First-principles data

Calculations on Ir randomly substituted for Ti in orthorhombic titanium disilicide (Fddd, orthorhombic) (c = 11.9/100 per lattice site, or 36% relative to Ti sites only) with GGA-PBEsol (remark: a cell changed shape, which a film might not allow) yield a ρ$_{calc}$ of 6.35 g/cc and a volume dilatation referred to a perfect lattice of as many sites (uncertain by no less than 0.5 percentage points) of -1.6 %.
With GGA-PBEsol, we obtain for randomly placed Zr atoms on Al sites in NiAl (Pm-3m) (6.1 per 100 lattice sites, or 12% of the Al sites) a ρ$_{calc}$ of 6.32 g/cc and a volume dilatation referred to a perfect lattice of as many sites (uncertain by no less than 0.5 percentage points) of 5.4 %.